Ti₂AlC (0001) deposited on hexagonal C (0001), fit 2 by r2SCAN+rVV10 → work of interfacial separation 2.51 J/m², shortest interfacial contact distance 2.19 Å, interfacial contact potential 0.420 eV
P42/mnm CrO2(100) on Pm-3m TmTl(110) by r2SCAN+rVV10 → work of interfacial separation 4.40 J/m², shortest interfacial contact distance 2.03 Å, interfacial contact potential 2.50 eV
CdF₂ (110) grown on SiC (110) [F4̄3m] by r2SCAN+rVV10 with HSE06 band edges → valence band offset Ev(film) − Ev(substrate) -4.27 eV, conduction band offset Ec(film) − Ec(substrate) -1.27 eV
hexagonal C (0001) deposited on hexagonal GaN (101̄0), fit 3 by r2SCAN+rVV10 (remark: this method failed a lab check: work of separation) → work of interfacial separation 0.418 J/m²